| crystal | space group | case | functional | result |
|---|---|---|---|---|
| ordered Hf$_{0.25}$Zr$_{0.75}$O$_2$ | No. 121 | -3.6% equibiaxial strain in (001) | DFT (PBE) | a-axis lattice constant 4.925 angstrom; c 10.76 angstrom; ρ$_{calc}$ 7.385 g/cm³; ⟨d$_{NN}$⟩ 2.032 angstrom; distance from hafnium to the closest atom in its first coordination shell 2.023 angstrom; longest Hf–neighbour distance in the first coordination sphere 2.023 angstrom |
| CsTlBr$_2$ | No. 164 | - | PBE0@PBE | theoretical VBM–CBM gap 4.77 eV |